Calculated properties

## gas-phase electron-impact dissociative ionization SiF3(OAc) + e⁻ → F⁺ + SiF2(OAc) + 2e⁻
CCSD(T)//ωB97X-D3(BJ) results
remark: not checked against measurements
0 K thermochemical threshold energy: 24.39 eV